An O atom (of a hydroxyl; neighbours Ga at 2.03 Å (which has 5 O), Ga at 2.05 Å (5 O), Zn at 2.22 Å (5 O); H at 0.981 Å; 0.98 Å from the defect) at interstitial H (charge +1; as a hydroxyl; nearest metals Ga at 2.4 Å, Ga at 2.4 Å, Zn at 2.4 Å, Ga at 2.7 Å and Zn at 2.9 Å) in amorphous oxide with a metal composition of In:Ga:Zn = 1:2:1 was studied in HSE06 on r2SCAN geometries (remark: such values missed their lab check; a learned potential made the glass), where its ¹⁷O quadrupolar coupling constant C_Q equals -5.17 MHz and its η<sub>Q</sub> equals 0.77. The reaction Sr-O + H2O → Sr-OH + H-O of one molecule with one Sr-O bond in a-SrTiO<sub>3</sub> (at one 2.63 Å bond picked for a low transition state, with the attacked Sr bonded to 7 O, and the leaving O to 1 Ti and 3 Sr at angles of 90°, 118° and 145° to the bond) was studied in PBE0-D3(BJ) on r2SCAN+rVV10 geometries (remark: a learned potential made the glass; the attacked bond doesn't fully break), where its theoretical Γ-point band gap of the cell at the transition state equals 5.48 eV and its theoretical HOMO–LUMO gap of the product cell at Γ equals 5.49 eV. yttrium-doped Hf<sub>0.5</sub>Zr<sub>0.5</sub>O<sub>2</sub>, monoclinic P21/c polymorph, 6.25% cation-site substitution, 1.56% of O sites vacant as compensation (clamped to the polar phase's (001) plane at +3% biaxial strain, in its own lowest orientation, one quasi-random Hf15Zr15Y2O63 cell) was studied in r2SCAN+rVV10, where its mean Born charge of yttrium equals 3.91 e, its mean Born charge of hafnium equals 5.13 e, its mean Born charge of zirconium equals 5.21 e and its mean Born charge of oxygen equals -2.58 e. Within r2SCAN on HSE06 geometries, a substitutional Cu impurity at the Hf site (CuHf) in ordered Hf<sub>0.5</sub>Zr<sub>0.5</sub>O<sub>2</sub> (space group Pc, #7) (polar orthorhombic phase, Hf and Zr in alternate (001) planes, charge 0, spin 3/2, about C1 symmetry, nucleus: O with 1 Cu at 2.03 Å, 1 Hf at 2.36 Å and 1 Zr at 2.37 Å, 2.03 Å from the atom with the most spin) (remark: a lower, rearranged state exists) is found to have a ¹⁷O quadrupole coupling constant of -12.1 MHz and a Voronoi atomic spin population ρ of 0.907 electrons. A neutral Sb atom on Si's site in clean Si(001)-2×1 treated in a periodic cell of four dimers (1.18 nm² cell) was studied in r2SCAN+rVV10, where its avg. Sb-host bond length (top atomic layer) equals 2.62 Å, its mean distance from Sb in the second atomic layer to its bonded host neighbours equals 2.59 Å, its mean length of the Sb atom's bonds to the host (in the third atomic layer (between the dimer rows)) equals 2.59 Å, its mean length of the Sb atom's bonds to the host (in the third atomic layer (under a dimer row)) equals 2.77 Å, its mean length of the Sb atom's bonds to the host (in the fourth atomic layer (between the dimer rows)) equals 2.58 Å and its mean length of the Sb atom's bonds to the host (in the fourth atomic layer (under a dimer row)) equals 2.56 Å. Within r2SCAN-D4//ωB97X-D3(BJ), gaseous BMe2Cl (name: chlorodimethylborane) (remark: not checked against measurements; the ion is at best metastable) is found to have an adiabatic electron affinity of -0.22 eV and a vertical detachment energy (VDE) of the anion of 0.56 eV. Within rev-vdW-DF2//r2SCAN+rVV10, the reaction Hf* + 4 F* + 2 Sn(acac)2(g) → Hf vacancy + HfF2(acac)2(g) + 2 SnF(acac)(g) at a top Hf atom (originally bonded to 5 F and 1 O) on amorphous-phase HfO<sub>2</sub>, θ(F) = 6.7 nm⁻² (1.19 nm² cell) (remark: r2SCAN+rVV10 missed its lab check on which materials etch; one patch of a glass that a learned potential made; the surface is metastable, as it has a lower form) is found to have an energy of the overall reaction per atom removed of 2.53 eV. La on Hf's site in a stack of monoclinic HfO<sub>2</sub>(010) between TiN(001) electrodes with 7.5 more O per nm² (3.0 Å from the electrode's outer plane at interface 1, in the monoclinic HfO2, at a site bonded to 7 O, 9.4×10¹³ per cm²) was studied in LAK (remark: one site in one model; includes another atom's leaving its site; includes a wider rearrangement of the stack; only its sign was checked against measurements), where its ΔSBH for electrons (positive = increase in effective work function) equals 0.27 eV. a shorted capacitor of polar (Pca21) ZrO2 (001) between Pd(111) electrodes (8 cation planes thick, fcc Pd strained to fit the film, abrupt single-domain model, polarization counted from cubic fluorite) was studied in spin-polarized r2SCAN+rVV10 on geometries relaxed without spin (remark: the same calculation in r2SCAN+rVV10 missed its lab check; the electrode is strained by up to 5.9%; includes any change in the interface's bonding), where its ΔΦ<sub>B</sub> for electrons (P away from electrode − P toward electrode) equals -0.31 eV. PtTl<sub>2</sub> (space group I4/mcm, #140) (r2SCAN structure) was studied in r2SCAN meta-GGA, where its resistivity–mean free path product for transport along a, constant-λ approximation equals 14.5 ×10⁻¹⁶ Ω m², its product of bulk resistivity and electron mean free path for current along c, with constant mean free path equals 21.4 ×10⁻¹⁶ Ω m² and its resistivity times electron mean free path (same λ for all states, from the directional mean of the conductivity) equals 16.3 ×10⁻¹⁶ Ω m². Within harmonic transition-state theory on rev-vdW-DF2, CH<sub>3</sub>CH(CH<sub>3</sub>)NCHCO(a) → CH<sub>3</sub>CH(CH<sub>3</sub>)NCH(a) + CO(a) on the nickel (111) surface (remark: this method missed its lab check on barriers) is found to have a log₁₀ of the forward rate constant k<sub>f</sub> (s⁻¹) at 200 °C of 9.9, a log₁₀ of the forward rate constant k<sub>f</sub> (s⁻¹) at 300 °C of 10.5, a log₁₀ of the forward rate constant k<sub>f</sub> (s⁻¹) at 400 °C of 11.0 and a log10 of the reverse rate coefficient in s⁻¹ per surface site at 300 °C, for unit coverages of the reacting species of 1.1. Within r2SCAN+rVV10, wurtzite AlN alloyed with Mg and Ti at 8.33% and 8.33% of the cation sites, respectively ((0001) film at -2% biaxial strain, one quasi-random Al40Mg4Ti4N48 cell) (remark: this method missed its lab check) is found to have a k<sub>t</sub>^2 of 5.4 %. Within r2SCAN meta-GGA, Sn on Ga's site near the interface of amorphous Al2O3 on amorphous InGaZnO4 (0.6 Å into the amorphous InGaZnO4 from interface 1) (remark: one site in one model; shallow levels aren't counted) is found to have a thermodynamically stable charge state for all Fermi levels in the gap of amorphous InGaZnO<sub>4</sub> of 1 e. Within harmonic transition-state theory on rev-vdW-DF2, the reaction CH3CCCCH2* + O* → CH3CCCCH* + OH* on Mo(110) (remark: this method missed its lab check on barriers) is found to have a log₁₀(k<sub>1</sub>/s⁻¹), forward step, per site with θ = 1 for each adsorbed reactant, T = 200 °C of 1.3, a log₁₀(k<sub>1</sub>/s⁻¹), forward step, per site with θ = 1 for each adsorbed reactant, T = 300 °C of 3.3, a log₁₀(k<sub>1</sub>/s⁻¹), forward step, per site with θ = 1 for each adsorbed reactant, T = 400 °C of 4.8 and a log10 of the reverse rate coefficient in s⁻¹ per surface site at 300 °C, for unit coverages of the reacting species of 6.9. Within HISS + transition-state theory with a kT/h prefactor, near-interface regular oxygen atom, a-SiO<sub>2</sub> on a-InGaZnO<sub>4</sub>, model no. 2 (6.4 Å into the amorphous InGaZnO4 from interface 2, total charge +1, reaction: O-H → H on another O, sought towards the channel's middle) (remark: one path at one site in one model; may include a change elsewhere in the stack; the products have a lower arrangement; not checked against measurements) is found to have a log10(k<sub>rev</sub>/s⁻¹) with zero-point energy correction at 125 °C of 6.1 and a log10(k<sub>rev</sub>/s⁻¹) with zero-point energy correction at 400 °C of 9.1. The Co interstitial (Co<sub>i</sub>) in tantalum diboride (space group P6/mmm, #191) was studied in r2SCAN meta-GGA (remark: not checked against measurements; the ideal crystal is unstable in this method; it pushes an atom of B off its site), where its solution energy of Co relative to bulk Co equals 4.09 eV. A freestanding (0001) thin film (t = 0.42 nm) of vanadium disilicide (space group P6<sub>2</sub>22, #180) (2 atomic layers) was studied in RPBE on rescaled r2SCAN geometries, where its largest atomic moment, m<sub>max</sub> equals 1.50 Bohr magnetons, its minimum local magnetic moment (negative if antiparallel to the largest) equals -1.50 Bohr magnetons and its sum of local magnetic moments per 6-atom cell equals 0.00 Bohr magnetons. An O atom (of a hydroxyl; neighbours Zn at 1.98 Å (which has 4 O), In at 2.19 Å (5 O), In at 2.53 Å (6 O); H at 0.970 Å; 0.97 Å from the defect) at interstitial H (charge +1; as a hydroxyl; nearest metals Zn at 2.3 Å, In at 2.6 Å, In at 2.8 Å, Ga at 2.8 Å and Zn at 3.3 Å) in amorphous oxide with a metal composition of In:Ga:Zn = 1:1:2 (1 eV broadening, energy scale calibrated to ZnO's measured peak) was studied in r2SCAN with a full core hole (remark: not checked against measurements; a learned potential made the glass), where its σ<sub>peak</sub> (O K-edge absorption, 1st of 3 peaks) equals 1.60 Mb, its σ<sub>peak</sub> (O K-edge, 2nd of 3 peaks) equals 0.78 Mb and its σ<sub>peak</sub> (O K-edge XAS, peak 3 of 3) equals 0.51 Mb. Within harmonic transition-state theory on RPBE//rev-vdW-DF2, the reaction AlBrCl* → AlCl* + Br* on Al-terminated Al3Ti(110) is found to have a log₁₀ of the forward rate constant k<sub>f</sub> (s⁻¹) at 200 °C of 9.8, a log₁₀ of the forward rate constant k<sub>f</sub> (s⁻¹) at 300 °C of 10.3, a log₁₀ of the forward rate constant k<sub>f</sub> (s⁻¹) at 400 °C of 10.7 and a log10 of the reverse rate coefficient in s⁻¹ per surface site at 300 °C, for unit coverages of the reacting species of 11.8. MoCl5 adsorbed on a full inhibitor layer of bis(dimethylamino)dimethylsilane (bound by SiMe2(NMe2)2 → SiC4H12N* + C2H6N*; 1.1 per nm²) on TiN(100) (clean surface) (1.78 nm² cell, gas at 10 Pa) was studied in transition-state theory on rev-vdW-DF2//r2SCAN+rVV10 (remark: not checked against measurements; with estimated vibrations), where its log₁₀ of the equilibrium fractional surface coverage of the undissociated molecule at 400 °C, reactions excluded equals 0.0. An In atom (bonded to 5 O; to 6 O without the defect; 3.96 Å from the defect) at an O vacancy holding one H (charge -1; as H on metal; the missing O was bonded to 2 In and 1 Ga; nearest metals Zn at 1.7 Å, In at 2.0 Å, In at 2.5 Å, Zn at 3.0 Å and Ga at 3.5 Å) in InGaZnO<sub>4</sub> (amorphous, quench rate = 270 K/ps) was studied in HSE06 on r2SCAN geometries (remark: such values missed their lab check, which had only other elements; a learned potential made the glass; it may ionize in a larger cell; metals trap two of the electrons, and in HSE06 such forms are almost never as stable as charge +1), where its QCC C_Q for In-115 equals -114 MHz. Within ωB97M-V/SMD//B3LYP-D4, the aqueous cleavage of the Si-H bond of Si(OSiH3)3-H (a cluster model of silicon's native oxide) by two HF (3 further explicit waters, etchant at 1 mol/L, its parts already together, associative path) (remark: this method missed its lab check) is found to have an in vacuo electronic energy contribution to the free energy of activation at 25 °C of 59.6 kJ mol⁻¹, an implicit solvation contribution to the free energy barrier at 25 °C of -33.4 kJ mol⁻¹, a zero-point correction to the Gibbs free energy barrier at 25 °C of 4.4 kJ mol⁻¹, a finite-temperature enthalpy correction to the Gibbs free energy barrier (without ZPVE) at 25 °C of -1.5 kJ mol⁻¹ and an entropy correction (-TΔS) to the Gibbs activation energy at 25 °C of 62.4 kJ mol⁻¹. the elementary step AlH<sub>3</sub>Cl* + Rh(CO)<sub>2</sub>* → RhH(CO)<sub>2</sub>* + AlH<sub>2</sub>Cl* on Al/Rh-terminated RhAl(110) was studied in r2SCAN+rVV10//rev-vdW-DF2 (remark: the same calculation in rev-vdW-DF2 missed its lab check; the saddle has no imaginary mode on a rigid slab), where its E<sub>TS</sub> − E<sub>IS</sub>, with the reactants adsorbed separately as the initial state equals 1.17 eV. Within transition-state theory on r2SCAN+rVV10, the reaction Si-N + HCl → Si-Cl + H-N of one molecule with one Si-N bond in hydrogenated amorphous silicon carbon nitride (SiCN:H) with 39 at.% H (model composition Si<sub>36</sub>N<sub>22</sub>C<sub>28</sub>H<sub>54</sub>) (at one 1.77 Å bond picked as typical, with the attacked Si bonded to 3 N and 1 C, and the leaving N to 3 Si at angles of 118° and 122° to the bond) (remark: not checked against measurements; the glass is a bond-switching model; may be several orders of magnitude too high; the highest of 2 saddles; the molecule is no longer intact at the start; rough, as the saddle's unstable mode wasn't resolved; no tunnelling or back reaction) is found to have a log10 rate coefficient (s⁻¹, molecule already at the bond, 25 °C) of -1.3. Within ωB97M-V/SMD//B3LYP-D4, the second transition state in the aqueous cleavage of the Si-Si bond of SiH(SiH3)2-SiH3 (a cluster model of silicon) by F⁻ (3 further explicit waters, etchant at 1 mol/L, direct path with no adduct; at this point: H transfer) is found to have an intrinsic atomic orbital partial charge on the central silicon atom of 0.76 e and a charge of the departing Si atom in the intrinsic atomic orbital basis of -0.03 e. Within PW6B95-D3(BJ)//ωB97X-D3(BJ), gaseous Ir(CH3)Cl2 (remark: the singlet is spin-contaminated, so the true gap may be twice this; strong spin-orbit coupling is left out) is found to have an E(singlet) − E(triplet) of 25.4 kJ mol⁻¹. A C atom (bonded to 3 H and N; one of 6 alike) of intact adsorbed ZrCp(NMe2)3 on amorphous Si3N4 with 4.3 NH2 and 4.3 NH per nm² (coverage 0.86 per nm²) was studied in r2SCAN ΔSCF on r2SCAN+rVV10 geometries (remark: its lab check passed, but had no case like this; one small patch, and a learned potential made the glass; the surface is metastable, as it has a lower form; partly dissociated, with a bond stretched by over 18%; a bond of the surface opens), where its C 1s core ionization energy (relative to the vacuum level of the surface with no adsorbate, calibrated using one experimental peak) equals 290.24 eV. Within optB88-vdW//rev-vdW-DF2, the reaction CH2NH2* → CH2* + NH2* on Rh(111) (remark: not checked against measurements) is found to have a ΔE<sub>rxn</sub> (species adsorbed separately) of 0.16 eV. Within TASK on r2SCAN geometries, Si3Ge (P-4m2) with C on 2.08% of the Ge sites (2.5×10²⁰ cm⁻³) (ordered alloy, periodic array of neutral dopants, at the undoped r2SCAN lattice, no spin-orbit coupling) (remark: not checked against measurements) is found to have an energy of the conduction valley at 0.33 of the way from Γ to Z relative to the band edge (undoped host) of 0.254 eV and a change on doping in the energy of the conduction valley at 0.33 of the way from Γ to Z relative to the band edge of -0.022 eV. ZrO<sub>2</sub> in the tetragonal P42/nmc phase with 12.5% tellurium substitution on the cation sublattice (stress-free, one quasi-random Zr28Te4O64 cell) was studied in DFT-LDA (remark: not checked against measurements), where its shortest pseudocubic lattice parameter equals 5.072 Å, its middle pseudocubic lattice parameter equals 5.090 Å and its largest pseudocubic lattice parameter equals 5.150 Å. Within transition-state theory on PBE0-D3(BJ), the gas-phase reaction ZrBr4 + NH3 → ZrBr3(NH2) + HBr (remark: not checked against measurements; the saddle lies below the separated products; the barrier from the reactants' complex may be much higher) is found to have a log10 of the pseudo-first-order rate coefficient (s⁻¹) at 200 °C under 100 Pa of the co-reactant of -4.5, a log10 of the pseudo-first-order rate coefficient (s⁻¹) at 300 °C under 100 Pa of the co-reactant of -3.1 and a log10 of the pseudo-first-order rate coefficient (s⁻¹) at 400 °C under 100 Pa of the co-reactant of -2.1. The C–O complex (CSi–OC) in 4H-silicon carbide (space group P6<sub>3</sub>mc, #186) (4H polytype, charge +2, on the Si site with 4 C at 1.88 to 1.89 Å and the C site with 4 Si at 1.88 to 1.90 Å, atom: C with 3 C at 1.52 to 1.53 Å, part of the defect) was studied in PBEsol ΔSCF on r2SCAN geometries (remark: such values missed their lab check; less sure, as charge may have moved towards the hole), where its ΔE<sub>B</sub>(C 1s) relative to the perfect-crystal C site average equals 3.67 eV.